- In8Ga4Sb9P3 (Fmm2): r2SCAN mixing energy relative to In2GaP3 and In2GaSb3 in the P-4m2 structure 24.99 meV per atom
- In8Ga4Sb5P7 (C2): PBEsol mixing energy relative to In2GaP3 and In2GaSb3 in the P-4m2 structure 44.87 meV per atom